Computed values

triclinic C10H13N2O7Re (P-1, no. 2)
functional: r²SCAN+rVV10
energy spacing of the two uppermost valence bands: 0.00 eV